* In₃Sn₂ [C2/m]: GGA-PBE atomic volume 28 Å^3/atom
* delta1-MoN, (112̄0)-oriented surface, slab thickness = 7.2 Å: GGA-PBE surface energy 1.9 J/m^2